The reaction SiH4(g) + Cl* → H* + SiH3Cl(g) (exchange with a surface group; the two bonds swap partners) at a surface Ge atom on Ge(111):Cl (in-plane supercell area 1.25 nm²) was studied in HSE06-D3(BJ)//r2SCAN+rVV10 (remark: not checked against measurements), where its activation energy from the adsorbed state equals 1.76 eV, its transition-state energy relative to the separated reactants equals 1.58 eV, its Ea,rev (from adsorbed products) equals 2.11 eV and its effective energy barrier including the desorption step (largest climb from any state to any later state) equals 1.76 eV. Within HSE06-D3(BJ)//r2SCAN+rVV10, the reaction APTES → Si(OEt)2(C3H8N)* + OEt* (with further changes of bonds; APTES = (3-aminopropyl)triethoxysilane) on amorphous HfO₂ with 6.7×10¹⁴ OH/cm² (in-plane cell area 1.19 nm²) (remark: r2SCAN+rVV10 missed its lab check on barriers; a lower path may exist; one patch of a glass that a learned potential made) is found to have an activation barrier from the adsorbed state of 1.01 eV and a transition-state energy relative to the separated reactants of -1.24 eV. The etch step (*O)3Si(CH3) + HF(g) + NH3(g) → (*O)3SiF + CH4(g) + NH3(g) (HF replacing CH3, with NH3 as the proton's relay) on non-crystalline SiO₂ carrying 4.1 Si-CH₃ moieties per nm² (at the silicon atom originally bound to oxygen at 1.61, 1.64 and 1.66 Å and to carbon at 1.84 Å, with the 1.84 Å bond being cleaved, 1.45 nm² slab model) was studied in HSE06-D3(BJ)//r2SCAN+rVV10 with a CCSD(T) cluster correction (remark: r2SCAN+rVV10 missed its lab check on barriers; a higher saddle may lie on the way; may include the release of crowding strain; one patch of a glass that a learned potential made; one site of one small amorphous model; the saddle covers only a later part of the step), where its activation energy from the adsorbed state equals 1.93 eV and its transition-state energy relative to the separated reactants equals 0.91 eV. The reaction Ge-H* + AsH3 → Ge-AsH2* + H2 on Si₀.₅Ge₀.₅(100)-(2×1) slab with one H adsorbed on each atom of the surface dimers (in-plane cell area 1.22 nm²) was studied in ωB97M-V//r2SCAN+rVV10 (remark: r2SCAN+rVV10 missed its lab check on barriers; one random arrangement of the alloy), where its activation barrier from the adsorbed state equals 2.41 eV and its transition-state energy relative to the separated reactants equals 2.11 eV. Within r2SCAN+rVV10, the reaction O-[C5H13O2Si]* + MoO2Cl2 → O-MoO2Cl* + [C5H13O2Si]Cl at a full inhibitor layer of trimethoxy(propyl)silane (bound by Si(nPr)(OMe)3 + H* → SiC5H13O2* + CH4O; 1.8 per nm²) on TiN(111), with a full layer of O in the places of the next N, and H on one O in three (1.62 nm² cell) (remark: not checked against measurements; a surface atom is drawn up, over an unknown barrier; from a constrained structure, not a true saddle; other bonds change too; the adsorbed precursor is ionized, so this holds only at about one per cell) is found to have an activation barrier from the adsorbed state of 0.96 eV. Within r2SCAN+rVV10, the reaction GeH2(g) → GeH2* (addition to dangling bonds; the Ge atom bridges the two sites) at two neighbouring rebonded atoms at a step's foot (bare Si and bare Si) on clean Si(001)-2×1 with rebonded SB steps (4.73 nm² cell) (remark: this method missed its lab check on barriers; no saddle was found; the steps were kept buckled, though a level form with spins is lower in some methods) is found to have a reaction barrier referenced to the starting point of the path of 0.00 eV. The reaction BH3(g) + H* → BH2* + H2(g) (exchange with a surface group; the two bonds swap partners) at a surface Si atom on hydrogen-terminated Si(001)-2×1 surface with one carbon atom just beneath the reaction site (in-plane supercell area 2.36 nm²) was studied in rev-vdW-DF2//r2SCAN+rVV10 (remark: not checked against measurements; a barrierless path may exist; a higher saddle may lie on the way; the saddle covers only a later part of the step; the saddle may be that of another motion), where its reaction barrier referenced to the starting point of the path equals 0.35 eV, its transition-state energy relative to the separated reactants equals -0.16 eV and its Ea,rev (from adsorbed products) equals 0.16 eV. The reaction SiH2(NEt2)2 → C8H21N2Si* + H* (by C-H scission; SiH2(NEt2)2 = bis(diethylamino)silane) on bare (110) face of molybdenum (in-plane cell area 1.12 nm²) was studied in r2SCAN+rVV10 (remark: this method missed its lab check on barriers; crowded by its periodic images), where its activation barrier from the adsorbed state equals 0.70 eV. The reaction NH2* + OctSH → C8H17S* + NH3 (OctSH = 1-octanethiol) on amorphous Si3N4 with 4.3 NH2 and 4.3 NH per nm² (2.33 nm² cell) was studied in rev-vdW-DF2//r2SCAN+rVV10 (remark: r2SCAN+rVV10 missed its lab check on barriers; its edge-sharing tetrahedra may be unusually reactive; one patch of a glass that a learned potential made; the slab has a lower form), where its activation barrier from the adsorbed state equals 1.02 eV and its transition-state energy relative to the separated reactants equals 0.06 eV. The reaction MoOF5* + H2 → MoHOF4* + HF on amorphous Al2O3 with 7.2 OH per nm², carrying the product of MoF6 → MoF5* + F* (with one of the surface's O pulled off it and onto the Mo in the product's settled form, so that the unit has no bond to the surface) (1.11 nm² cell) was studied in ωB97M-V//r2SCAN+rVV10 (remark: not checked against measurements; one patch of a glass that a learned potential made; the precursor's own reaction is doubtful; the slab has a lower form), where its activation barrier from the adsorbed state equals 1.75 eV, its transition-state energy relative to the separated reactants equals 1.63 eV, its ΔE, separated reactants → adsorbed products equals 0.39 eV, its reaction energy to the fully separated products, referenced to the separated reactants equals 0.78 eV and its energy cost of desorbing the volatile by-product equals 0.38 eV. Within rev-vdW-DF2//r2SCAN+rVV10, the reaction O-H* + HfCpCl3 → O-HfCl3* + CpH (HfCpCl3 = trichloro(cyclopentadienyl)hafnium) on amorphous TiO₂ with 4.1×10¹⁴ OH/cm² (in-plane cell area 1.46 nm²) (remark: r2SCAN+rVV10 missed its lab check on barriers; one patch of a glass that a learned potential made) is found to have an activation barrier from the adsorbed state of 1.00 eV and a transition-state energy relative to the separated reactants of -0.45 eV. The etch step *WO2 + *O → WO3(g) (the W is an adatom, and takes O from the terrace) on W(110) whose terrace holds 8.0 O atoms per nm² (1.13 nm² slab cell) was studied in rev-vdW-DF2//r2SCAN+rVV10 (remark: not checked against measurements; a higher saddle may lie on the way), where its ΔE‡ equals 0.77 eV, its reverse activation barrier relative to the adsorbed products equals 0.62 eV and its overall activation barrier including product desorption (maximum energy increase from any state to a subsequent one) equals 5.31 eV. The etch step SF6(g) → F (on 3 Mo) + SF5 (near the surface, with no covalent bond to it), where the SF5 is held as an anion (SF6 breaking its S-F bond) on monolayer MoS2, with one top S in 16 missing (A_cell = 1.40 nm²) was studied in r2SCAN+rVV10 (remark: not checked against measurements), where its activation energy from the adsorbed state equals 0.91 eV, its transition-state energy relative to the separated reactants equals 0.61 eV, its reverse barrier equals 1.67 eV and its Ea,overall (largest value of later-state energy minus earlier-state energy) equals 0.91 eV. The reaction AsH3(g) + H* → AsH2* + H2(g) (exchange with a surface group; the molecule's H atom bonds to the surface group's H atom, and the rest of the molecule stays on the surface) at a surface P atom on H-covered InP(001)-2×2 (one H on each dimer, 1.39 nm² cell) was studied in HSE06-D3(BJ)//r2SCAN+rVV10 (remark: not checked against measurements), where its activation energy from the adsorbed state equals 1.59 eV, its transition-state energy relative to the separated reactants equals 1.10 eV, its Ea,rev (from adsorbed products) equals 0.88 eV and its effective energy barrier including the desorption step (largest climb from any state to any later state) equals 1.59 eV.